Task: estimate the r²SCAN result for CaAgZnSi₂ in #119 ((001) biaxial strain, ε = +3%).
Answer: wavenumber of the lowest-lying optical phonon at the Brillouin zone centre (negative if imaginary) 71.15 1/cm

Q: What does HSE give for Sc₂InAl₂GaN₆ in #6?
A: The mass density is 5.616 g/cc, the average nearest-neighbor distance is 2.104 Å, the lattice parameter a is 5.299 Å, the cell parameter along the b axis is 3.065 Å, the unit cell dimension c is 7.507 Å and the conventional-cell β is 90.16 deg.

Q: What does TPSS give for Sn₅S₂Te₃ in #8 (remark: doubtful: it includes the strain energy of another functional's geometry)?
A: The formation enthalpy is -0.4 eV/atom.

Q: What does HSE give for AuInI₄ in #82?
A: The formation enthalpy is -0.5 eV/atom.

Q: What does LAK give for NaLiSeO₄ in #216?
A: The electron effective mass is 0.58 m₀.

Task: estimate the mBEEF result for Ga₃AlAs₂Sb₂ in #25.
Answer: volume per atom 26 A^3/atom

Q: What does LDA give for BiSbSe₃ in #11?
A: The formation enthalpy is -0.2 eV/atom.

Task: estimate the TPSS result for ScRhAu2 in P4/mmm.
Answer: calculated band gap 0.0 eV